DFT results

| formula | space group | case | method | remark | substitution energy [eV] |
|---|---|---|---|---|---|
| ZrCu7Al5 | Cm | Zn substituting for Al (next to 5 Al, 8 Cu and 1 Zr), 1 in 10 | r2SCAN+rVV10 | - | 0.51 |
| CuHfNS | R-3m | O substituting for S, 1 in 8 | optB86b-vdW | doubtful: it includes the strain energy of another functional's geometry | -1.03 |
| K2Mg2AsBi | P4mm | Ca on the Mg site, 1-in-8 replacement | r²SCAN | - | -0.56 |
| Ag3Te | Pm-3m | Au on the Ag site, 1-in-24 replacement | r2SCAN+SOC | doubtful: it includes the strain energy of another functional's geometry | 0.18 |
| PtPd3Al3Ge | R3 | Li on the Pd site, 1-in-12 replacement | GGA-PBEsol | - | 1.18 |
| CdSn3O4 | P2_1/m | N on the O site (site 1 of 4), 1-in-16 replacement | SevenNet-0+D3(BJ) (machine-learned potential) | - | 3.74 |
| CaTiF6 (calcium fluorotitanate) | C2/m | Sr on the Ca site, 1-in-4 replacement | MACE-MPA-0 (machine-learned potential) | doubtful | 0.11 |
| Cu2SiSe4 | I-42m | Br on the Se site, 1-in-20 replacement | HSE | doubtful: it includes the strain energy of another functional's geometry | -0.82 |
| In5P2AsSb2 | Cm | O substituting for P, 1 in 6 | r2SCAN+D3(BJ)-ATM | - | -0.67 |
| NbNi7 | P-6m2 | Au on the Ni site (site 3 of 3), 1-in-21 replacement | HSE | - | 0.32 |
| Zr5Pb3As | P63/mcm | Zn substituting for As, 1 in 4 | HSE | - | 1.61 |
| Ni4AuAl3 | P4/mmm | In on the Al site (site 1 of 3), 1-in-12 replacement | r2SCAN+SOC | - | 1.78 |
| In4Al2NP5 | Pm | Si substituting for Al (site 2 of 2), 1 in 4 | r2SCAN+rVV10 | - | 1.60 |
| PtAg3 | Pm-3m | Mg on the Ag site, 1-in-24 replacement | GGA-PBEsol | - | -1.59 |
| MnAl12 | Im-3 | Sn substituting for Al, 1 in 24 | optPBE-vdW | doubtful: it includes the strain energy of another functional's geometry | 0.84 |
| ZrP2S6 | P42/m | C substituting for P, 1 in 8 | r²SCAN | - | 2.82 |
| Y3Sc5N8 | C2/m | C substituting for N (site 1 of 4), 1 in 16 | BEEF-vdW | doubtful: it includes the strain energy of another functional's geometry | 3.66 |
| D019 MoCo3 | - | Nb on the Co site, 1-in-18 replacement | SevenNet-l3i5 (machine-learned potential) | - | 0.61 |
| Cd5ZnSe5Te | P1 | S substituting for Se (site 2 of 5), 1 in 10 | optB88-vdW | doubtful: it includes the strain energy of another functional's geometry | -0.38 |
| trirutile magnesium ditantalate | - | Ag on the Mg site, 1-in-4 replacement | LDA | doubtful: it includes the strain energy of another functional's geometry | 6.84 |
| 1T-silicon ditelluride | P-3m1 | Pd on the Si site, 1-in-9 replacement | LDA | doubtful: it includes the strain energy of another functional's geometry | -1.11 |
| Zr6N | C2/m | P on the N site, 1-in-4 replacement | r²SCAN | - | 2.10 |
| TiCoSi4 | R-3m | Ni on the Si site (6-fold site), 1-in-16 replacement | r²SCAN | - | 0.81 |
| ordered Ge0.8125Si0.1875 | R3m | Bi on the Ge site (site 9 of 13), 1-in-39 replacement | HSE | - | 1.69 |